Calculated properties

An O atom (neighbours Ga at 1.85 Å (which has 5 O), Zn at 2.08 Å (4 O), In at 2.16 Å (6 O), In at 2.19 Å (6 O)) in amorphous InGaZnO4 (cooled at 3 K/ps) (defect-free, quenched sample 4, 1 eV broadening, energy scale calibrated to ZnO's measured peak) was studied in LAK with a full core hole on r2SCAN geometries (remark: such values missed their lab check; a learned potential made the glass), where its O K-edge absorption onset at a cross section of 0.25 Mb equals 532.62 eV, its intensity-weighted mean energy of the O K-edge absorption (528–548 eV) equals 538.60 eV, its 1st peak energy in O K-XANES (of 3 peaks) equals 535.1 eV, its O K-edge NEXAFS peak energy (2nd peak out of 3) equals 539.9 eV and its energy of the 3rd of 3 peaks in the O K-edge XAS spectrum equals 543.8 eV.